1. hexagonal Al3 Y1 (P6$_3$/mmc, no. 194), antisite disorder, LRO parameter 0.00, ordered = 1, random = 0: GGA-PBEsol (remark: the lattice partly rebuilt itself on relaxing; a cell changed shape, which a film might not allow) root-mean-square displacement of the atoms from their lattice sites 1.38 Å, largest principal strain against the perfect crystal at equal volume (in any cell, uncertain by up to 2 points) 9.5 %